Compound; Symmetry; System; Theory; Calculated band gap [eV]
aragonite (CaCO3); -; (0 0 1) facet, 15.9 Å film; MS-PBEl; 4.4
MgTi2Pt2; P4/mbm; -; OFR2; 0.0
Hf2Pt3; I4/mmm; -; PBEsol; 0.0
Ti7Nb3; -; (100) thin film, about 13 Å thick (on the ordered crystal's own axes), with Zr for the outermost Ti; HISS; 0.0
(11-20) Sc2SbSe surface; P-6m2; 7.9 Å film; PBEsol; 0.0
Y5GaGe3; Cm; -; N12; 0.0
(0 1 0) Na4TlI5 surface; Immm; 9.9 Å film; HSE06; 4.0
(10-11) MgHfO3 surface; R-3; 17.5 Å film; LDA; 3.7